First-principles data

crystal & symmetry & case & theory & density of states within about 0.2 eV of the Fermi level [states/eV per atom] \\
\hline
Nb3W2Mo & P2/m & +2.25% uniaxial strain along [001] & TM & 0.672 \\